First-principles data

crystal & case & method & remark & transition level above valence band of amorphous Si3N4 (0/-1) [eV] & transition level below conduction band of amorphous Si3N4 (0/-1) [eV] & transition level above valence band of amorphous SiO2 (0/-1) [eV] & transition level below conduction band of amorphous SiO2 (0/-1) [eV] \\
\hline
substitutional N on the O site near the Si₃N₄ surface covered with SiO₂ & site in the amorphous SiO₂ film, 5.2 Å off interface 2, CN = 2 (Si) & HSE06 & one site in one model; not converged with the cell's size; this method missed its lab check & 0.84 & 3.61 & 3.20 & 4.28 \\